With GGA-PBEsol, we obtain for the Cu_{Ir} defect (next to 1 Cr and 11 Ir) in CrIr8 in I4/mmm (1 in 24) a density of states N(E) averaged over approximately E_F ± 0.4 eV of 0.878 states/eV per atom.